Simulation summary

orthorhombic CuTe (001)/cubic La2Hf2O7 (110)
functional: r2SCAN+rVV10
shortest distance across the interface: 3.29 Å
interface dipole Δ: -0.203 eV

rutile-type IrO2 (100)/hexagonal Co (0001)
functional: r2SCAN+rVV10
work of separation per unit area: 3.56 J/m^2
shortest distance across the interface: 1.92 Å
work function difference (IrO2 minus Co): 1.23 eV

tetragonal BaS3 (100)/hexagonal WSe2 (0001)
functional: r2SCAN+rVV10
work of separation per unit area: 0.245 J/m^2
shortest distance across the interface: 3.10 Å
interface dipole Δ: 0.0513 eV

Ag host with S solute at T = 450 K
functional: r2SCAN meta-GGA
free energy of grain boundary segregation: -0.514 eV
E_seg at the most stable site: -0.754 eV
solute misfit volume: 1.37 Å^3

2H-CuAlO2
functional: r2SCAN meta-GGA
epitaxial strain on silicon (111) at the optimal symmetry-conserving lattice match: 17.2 %
minimum matching area on Si(111) within 2% lattice mismatch: 90 Å²
misfit strain for the best simple symmetry-preserving match to Si(111): 21.9 %
misfit strain for the best simple lattice match to Si(111): 21.9 %

PtS2/W0.75Mo0.25Se2 heterobilayer
functional: r2SCAN+rVV10
E_bind: 16.2 meV/Å^2
van der Waals gap: 3.47 Å
interface dipole Δ: 0.107 eV

La3BiO6 (space group P21/m, #11)
functional: r2SCAN meta-GGA
modulus of rigidity: 35 GPa
tensile modulus: 94 GPa

tetragonal HgCdTe2 (100) [zincblende (110)] on top of orthorhombic SrZrO3 (001)
functional: r2SCAN+rVV10 with HSE06 band edges
VBO (HgCdTe2 − SrZrO3): 2.70 eV
CBO (HgCdTe2 − SrZrO3): -2.18 eV